According to WC, MnFeAs (P-62m) has a computed electronic band gap of 0.00 eV.
According to PBE, B1 LiH (ε_[111] = +1%, uniaxial) has a computed smallest valence-to-conduction band gap at the same k-point of 2.991 eV.